DFT results

[PBEsol] Si(100)-(2×1), with one H on each dimer atom, band of the symmetric N-C stretch of CH3 bonded to N (2 modes per cell) at the reacting site after the step Si-H* + HfCp(NMe2)3 → Si-Hf(C5H5)(NMe2)2* + HNMe2, 1.2 nm² cell (remark: not checked against measurements; the product may have lower forms): infrared intensity (per cell, field normal to the surface) = 4.3 km/mol
[harmonic transition-state theory on optB88-vdW//rev-vdW-DF2] reaction BH3* + Cl* → BH2* + HCl* on the W(110) surface (remark: the same calculation in rev-vdW-DF2 missed its lab check on barriers): log10 of the forward rate constant in s⁻¹ (200 °C, per site at unit coverages) = -8.8, log10 of the forward rate constant in s⁻¹ (300 °C, per site at unit coverages) = -4.6, log10 of the forward rate constant in s⁻¹ (400 °C, per site at unit coverages) = -1.6, log10 of the backward rate constant in s⁻¹ (300 °C, per site at unit coverages) = 11.4
[r2SCAN ΔSCF] amorphous In-Zn oxide (In:Zn = 2:1), O atom (neighbours Zn at 2.13 Å (which has 4 O), In at 2.16 Å (6 O), In at 2.16 Å (5 O), In at 2.24 Å (6 O); 1.73 Å from the defect) at an O vacancy (charge +2; the missing O was bonded to 3 In and 1 Zn; nearest metals Zn at 2.0 Å, In at 2.4 Å, In at 2.5 Å, In at 2.6 Å and In at 3.3 Å) (remark: not checked against measurements; a learned potential made the glass; without the cell's charged background, about 0.2 eV higher per unit of positive charge): core-level O 1s binding-energy shift (relative to its element's mean in the defect-free film) = 0.49 eV
[ωB97M-V//r2SCAN+rVV10] bare InP(110) surface, reaction N2H4 → NHNH2* + H* (dissociative adsorption), 1.47 nm² surface cell (remark: not checked against measurements): adsorption energy before reaction (negative if bound) = -1.33 eV, reaction energy (from the separated reactants to the product) = -0.65 eV, reaction energy (from the separated reactants to the product, at the best site found) = -0.73 eV
[rev-vdW-DF2] bilayer MoSSe at the midpoint between AbA/BcB and AbA/CaC stacking (bottom layer Se-Mo-S, top layer S-Mo-Se, read upward), biaxially strained by -2%, stacking written from the bottom layer up, anion sites capitalized (remark: not checked against measurements; sensitive to the choice of valence shells): energy relative to AbA BcB stacking = 16.45 meV per unit cell, interlayer spacing between the facing atomic planes = 3.124 Å
[r²SCAN] Mo on the Al sublattice at the Σ5 (310)[001] symmetric tilt GB of θ-phase CuAl2, solute on the Al site 2.3 Å away from the interface plane, boundary area of 0.91 nm² per solute atom (remark: not checked against measurements): segregation energy from a substitutional site in bulk CuAl2 (negative if bound) = -0.18 eV
[PBEsol] diffusion of the pair of substitutional Si and a vacancy on Al sites along the Σ5 (210)[001] symmetric tilt grain boundary in L12 Al3Sc (remark: not checked against measurements): migration barrier (along [001]) = 1.04 eV, migration barrier (along [1-20]) = 1.04 eV, migration barrier in the easiest direction minus the bulk's = -0.02 eV, migration barrier in the easiest direction minus the bulk's, plus the segregation energy = -1.36 eV
[r2SCAN on r2SCAN+rVV10 geometries] bare GaAs(110) surface, F atom (bonded to C; F-C 1.40 Å; one of 2 alike) of intact adsorbed hexafluorobutadiene, 0.74 nm⁻² coverage: Bader charge of F (ground state) = -0.68 e, Bader charge of F (with the core hole, counting its charge) = 0.02 e, adsorbate's gain of Bader electrons with the core hole (which overstates the charge transfer) = 0.26, range of the initial-state F 1s shifts over the like atoms (highest less lowest) = 0.06 eV